Computed values

BiSc2Y2Se3 in Cmmm, No. 65, on the lattice of Y2Sc2BiTe3 / BEEF-vdW / density of states within about 0.2 eV of the Fermi energy: 0.669 states/eV per atom
InRh2Nb2 in I4/mmm, No. 139 / DFT-HSE06 (remark: doubtful: it relaxed to a cell whose proportions differ from the given one's by over 8%) / density of states within about 0.2 eV of the Fermi energy: 0.442 states/eV per atom